We ran BSE on r2SCAN on SOF₂ (Cm, no. 8) and found that its linear dichroism in S K-edge XAS is 1.84 Mb and its BSE core-exciton binding energy of the first S K-edge peak is 7.2 eV.